DFT results

Formula	Case	Functional	Remark	C_Q(¹¹⁵In) [MHz]	Quadrupolar asymmetry parameter η_Q
InGaZnO₄ in the amorphous state	In atom (bonded to 4 O and 1 H; to 4 O without the defect; 2.15 Å from the defect) at interstitial H (charge -1; as H on metal; nearest metals Zn at 1.6 Å, In at 2.1 Å, Zn at 2.8 Å, In at 3.0 Å and Ga at 3.3 Å)	r2SCAN	such values missed their lab check, which had only other elements; a learned potential made the glass; usually not the lowest form at this charge	-111	0.68